Simulation summary

LDA against the same mixture run on La2O2I in P4/nmm, compare: mixture finished: LDA energy relative to the mixture of competing phases = 69 meV/atom
LDA against the same mixture run on CoSnO3 in R-3, compare: mixture finished: LDA energy relative to the mixture of competing phases = 252 meV/atom
LDA against the same mixture run on Hf2Zr3N6 in C2/m, compare: mixture finished: LDA energy relative to the mixture of competing phases = 32 meV/atom
LDA against the same mixture run on VTcB2 in I41md, compare: mixture finished: LDA energy relative to the mixture of competing phases = -17 meV/atom